DFT results

When Co_Al at the Σ3 (112)[1-10] STGB in CsCl-type IrAl (one solute atom per 0.88 nm²) is calculated with RPBE (remark: not checked against measurements), the Rice-Wang embrittlement energy per solute atom, signed negative for embrittlers and positive for cohesion enhancers, solute at its lowest-energy site on either fracture surface is 0.45 eV.